DFT results

Within r2SCAN+rVV10, a surface N atom (bonded to 2 Al, and to C of the adsorbate; 0.1 Å above the adsorbate-free surface's top heavy atom) beside intact adsorbed Mo(CO)6 on pristine AlN(101̄0) (coverage 1.08 × 10¹⁴ cm⁻²) (remark: a bond of the surface opens) is found to have a minimum bond distance r_min(N–Al) of 1.86 Å, a longest N–Al bond length of 1.88 Å and a surface–adsorbate N–C bond length of 1.35 Å.